C$_{20}$H$_{20}$CdN$_2$O$_8$ [P$\bar{1}$, triclinic] | r2SCAN+rVV10 | ΔE$_f$ -0.4 eV/atom
CsRb$_2$Tl$_3$F$_6$ [C2/m, monoclinic] | DFT-r2SCAN | ΔE$_f$ -2.3 eV/atom
Gd$_2$NF$_3$ [C2/m, monoclinic] | DFT-r2SCAN | ΔE$_f$ -3.5 eV/atom
AuCa2Sn2Zn [P-6m2, #187] | DFT-r2SCAN | ΔE$_f$ -0.6 eV/atom
SrSe$_2$ [Pnma, orthorhombic] | r2SCAN+rVV10 | ΔE$_f$ -1.5 eV/atom
SrScAu2 [Fm-3m] | DFT-r2SCAN | ΔE$_f$ -0.6 eV/atom
cupric molybdate (CuMoO$_4$) [P2/c, monoclinic] | r2SCAN+U | ΔE$_f$ -1.5 eV/atom [measured: CuMoO4 (P-1): formation enthalpy = -225 kcal/mol (298 K)]
Ca$_3$TaNb$_2$N$_6$ [C2/m, monoclinic] | DFT-r2SCAN | ΔE$_f$ -1.4 eV/atom
Sr$_2$Rh$_3$As$_2$ [C2/m, monoclinic] | DFT-r2SCAN | ΔE$_f$ -0.7 eV/atom
Gd2CoAl4Ge2 [I4/mmm] | DFT-r2SCAN | ΔE$_f$ -0.7 eV/atom
MnNi$_3$ [I4/mmm, tetragonal] | DFT-r2SCAN | ΔE$_f$ -0.1 eV/atom
Rb$_3$Zn$_2$PdF$_9$ [P$\bar{3}$m1, trigonal] | DFT-r2SCAN | ΔE$_f$ -2.6 eV/atom